Simulation summary

Calculations on trigonal TiMn2Se6 (P-3m1) (P = 1 GPa) with HSE06 yield a calculated E_gap of 0.0 eV.